Calculated properties

* La3Ga6SiGe5 (space group #146): BEEF-vdW (remark: doubtful: it includes the strain energy of another functional's geometry) energy of formation -0.4 eV per atom